Computed values

Within transition-state theory on r2SCAN+rVV10, the reaction Ru(chd)(CO)3 → Ru(CO)3* + chd* (Ru(chd)(CO)3 = tricarbonyl(1,3-cyclohexadiene)ruthenium) on clean Cu(111) (0.88 nm² supercell, gas pressure 10 Pa) (remark: this method missed its lab check on sticking probabilities; a lower path may exist; a lower, reacted state exists; crowded by its periodic images) is found to have a log10 of the reverse rate constant in s⁻¹ (250 °C) of 5.8 and a log10 of the forward rate per site in s⁻¹, ignoring the reverse reaction (250 °C) of 4.2.